We ran r2SCAN on the (0 0 1) Ag<sub>4</sub>Au<sub>4</sub>Pd surface in I4/mmm, tetragonal (4.0 Å thin film) (remark: doubtful: the k-mesh, or the interpolation on it, may be too coarse) and found that its density of states within about 0.2 eV of the Fermi energy is 0.329 states/eV per atom.

We ran LAK on O<sub>6</sub>SbY<sub>3</sub> in R-3, rhombohedral and found that its average electron effective mass is 2.70 m_0.

We ran mTASK on the (0 0 1) Cl<sub>2</sub>CsLi surface in P4/nmm, tetragonal (9.4 Å thin film) and found that its valence band maximum below the vacuum level is 6.29 eV.

When the (1 1 0) Co<sub>3</sub>Ti<sub>2</sub>Y surface in P4/mmm, tetragonal (10.5 Å thin film) is calculated with r²SCAN+rVV10, the E<sub>vac</sub> − E<sub>F</sub> is 3.76 eV.

When a neutral Zn-on-Te antisite (site 2 of 3) in HgZn5S3Te3 in P3m1 (36-atom cell) is calculated with vdW-DF-cx (remark: doubtful: a missing or small moment may come from starting with too little spin, or none), the net magnetic moment of the simulation cell (spin only) is 0.000 μ_B and the largest atomic spin magnetic moment is 0.000 μ_B.

When Ge substituting for In (site 1 of 3) in In6AlSb7 in I-4m2 (1 in 12) is calculated with MACE-MPA-0 (machine-learned potential), the energy of substitution is 0.79 eV.

When a neutral Te-on-Se antisite (site 2 of 2) in Ge6S3Se2Te in Cm (36-atom cell) is calculated with CAM-B3LYP, the computed width of the largest electronic gap close to E<sub>F</sub> is 2.831 eV and the computed energy gap between occupied and unoccupied states is 2.831 eV.

When TiFe4Zn in F-43m is calculated with PBEsol (remark: doubtful), the density of states within about 0.4 eV of the Fermi energy is 0.794 states/eV per atom, the spin polarization around the Fermi energy is 3.82 % and the largest atomic spin magnetic moment is 1.592 μ_B.